Simulation summary

Crystal  Symmetry  Case  Method  Result
Sc2BiSe  R3m, No. 160  -  r2SCAN  length of lattice vector a 3.967 Å; lattice parameter c 20.96 Å
In2AlAs3  C2221, No. 20  point defect Ge(As) (next to 2 Al and 2 In), on 1 of 12 sublattice sites  r2SCAN  length of lattice vector a 5.944 Å; b lattice parameter 18.04 Å; lattice parameter c 5.932 Å; mean dopant-site bond length (CN = 4) 2.553 Å; ΔV_atom/V_atom 0.360 %
Nb4AsP3  Pm  -  r2SCAN  length of lattice vector a 6.741 Å; b lattice parameter 3.367 Å; lattice parameter c 12.03 Å
Sc7P3  P63mc, No. 186  -  r2SCAN  length of lattice vector a 8.970 Å; lattice parameter c 5.681 Å